DFT results

Ga3P2Sb in P3m1 (-3% biaxial strain in the (0001) plane, other dimensions held) was studied in DFT-r2SCAN, where its strain-induced change in total energy equals 25.63 meV atom⁻¹ and its average of the two in-plane principal stresses (tension taken as positive) equals -6.216 GPa.

Within LDA+SOC, WTaSTe3 in P3m1 is found to have a D(E) averaged from about 0.2 eV below to about 0.2 eV above E<sub>F</sub> of 0.579 states/eV per atom.